With one-shot HSE06 on r²SCAN+rVV10 orbitals and geometries, we obtain for a Pca2_1 Hf0.5Zr0.5O2 (010) slab in vacuum (6 cation layers) (polar c axis, alternating Hf and Zr planes, under -3% biaxial strain, clean surfaces) (remark: not checked against measurements; it may have no barrier to the lower form; only metastable) a surface energy (mean of both faces, relative to the equally strained crystal) of 1.8 J/m² and an energy relative to the bulk monoclinic (P21/c) phase without strain of 616.9 meV per cation.